Calculated properties

crystal, symmetry, system, theory, remark, result
Ba2Ag2AsSb(11-20) surface, P-6m2, d_slab = 7.0 Å, DFT-HSE06, -, ionization potential 3.93 eV
Ti6RuCu5, Cm, "neutral H_i, 36 atoms/cell", DFT-PBEsol, -, density of states N(E) averaged over approximately EF ± 0.4 eV 0.741 states/eV per atom
Si8Ge5Sn3, P1, -, DFT-HSE06, -, density of states N(E) averaged over approximately EF ± 0.4 eV 0.047 states/eV per atom
Mg2Zr3O8, C2/m, "Sb substituting for Zr (site 2 of 2), 1 in 6", rev-vdW-DF2, doubtful: it includes the strain energy of another functional's geometry, substitution energy E_sub 7.05 eV
SrCoNiP2, I-4m2, -, DFT-PBEsol, -, compression modulus 87 GPa
WPt2Ni(100) surface, I4/mmm, d_slab = 9.5 Å, DFT-r2SCAN, -, average nearest-neighbour interatomic distance 2.600 Å; separation of the film's two opposite outermost atomic planes 7.656 Å; shortest interatomic distance 2.485 Å
WSi7C8, Pm, "N_C (site 2 of 8), 1 in every 16 substituted", DFT-r2SCAN, -, "lattice parameter a 5.408 Å; cell length b 3.059 Å; c 10.30 Å; ⟨dNN⟩ (dopant site, 4-fold coordination) 1.930 Å; relative change in volume per atom -0.634 %"
Fr3YLu2S6, C2/m, -, DFT-r2SCAN, doubtful, average electron effective mass 0.44 m₀
HgZn3S4, Pmn21, "In_Zn (site 1 of 2), 1 in every 12 substituted", DFT-HSE06, -, calculated widest gap in the density of states around EF 2.116 eV; calculated E_gap (HOMO-LUMO) 0.000 eV
Co2Ni2InSnSb2, Pmm2, -, HISS, -, "speed of sound (shear waves, polycrystal) 2.521 km/s; Debye temperature (elastic) 330.4 K"
stannite-type Cu2HgSnSe4, -, -, MACE-MPA-0 (machine-learned potential), -, E_form -0.29 eV/atom
Sn3PtS4Se4, Pm, "Bi substituting for Sn (next to 3 S and 3 Se), 1 in 6", HSE06+D3(BJ), -, substitution energy E_sub 1.74 eV
kesterite-type CZTSe, -, "Ga_Cu (site 1 of 2), 1 in every 8 substituted", DFT-r2SCAN, doubtful, substitution energy E_sub 0.73 eV
SbTaO4, Pnna, "Sn_Ta, 1 in every 8 substituted", DFT-HSE06, doubtful: it includes the strain energy of another functional's geometry, substitution energy E_sub 6.98 eV
LaPtSn, P31m, "Sb_Sn, 1 in every 9 substituted", optB88-vdW, -, density of states N(E) averaged over approximately EF ± 0.4 eV 0.460 states/eV per atom
PbGe3O8, P2, -, SCAN, doubtful: it includes the strain energy of another functional's geometry, E_form -1.56 eV/atom
V2MoSi2, P4/mbm, -, DFT-PBEsol, -, E_form -0.49 eV/atom
Rb2RuCl5Br, I4mm, -, SevenNet-0 (machine-learned potential), -, E_form -1.29 eV/atom
IrCo2, C2/m, -, DFT-r2SCAN, -, lattice parameter a 9.330 Å; cell length b 2.661 Å; c 6.132 Å; mass density 14.09 g/cm³; average nearest-neighbour interatomic distance 2.491 Å; lattice parameter β (conventional cell) 106.3 degrees
Li2PtAl(110) surface, F-43m, d_slab = 6.4 Å, DFT-PBEsol, -, E_surf 1.20 J/m2
KF, Pm-3m, "(110) surface, 13.5 Å film", DFT-HSE06, -, E_surf 0.31 J/m2
FeCo6Ni5, Immm, -, DFT-r2SCAN, -, density of states N(E) averaged over approximately EF ± 0.4 eV 0.873 states/eV per atom; spin polarisation in the vicinity of the Fermi level -69.53 %; Hill-averaged shear modulus GH 73.95 GPa; VRH Young's modulus 198.7 GPa; maximum local spin moment 2.986 μ_B; Poisson's ratio (Voigt–Reuss–Hill average) 0.344
Nb6InS8, P3, "neutral S_i, relative to the pure elements, supercell of 30 atoms", MACE-MPA-0 (machine-learned potential), -, defect formation enthalpy ΔHf 1.07 eV
La2Zn6SiGe, Amm2, -, N12, -, volume 18.5 Å^3/atom